Computed values

initially bare amorphous HfO2, then modified (added HCl: 10.0 per nm²), recoil ejection of HCl from the surface, kick along the outward normal to the group HCl as a whole, which has no covalent bonds to the surface and whose Cl lies 1.31 Å below the highest atom, 1.19 nm² cell at 0 K, one trajectory after a recoil of 0.4014 eV by r2SCAN molecular dynamics (remark: may be off, as the trajectory didn't conserve energy well; a learned potential made the glass) => outward z-displacement of HCl at time 35.8 fs 0.51 Å, outward z-displacement of HCl at time 74.8 fs 1 Å, outward z-displacement of HCl at time 119.8 fs 1.51 Å, outward z-displacement of HCl at time 169.3 fs 2.01 Å, outward z-displacement of HCl at time 224.8 fs 2.51 Å, outward z-displacement of HCl at time 286.3 fs 3.01 Å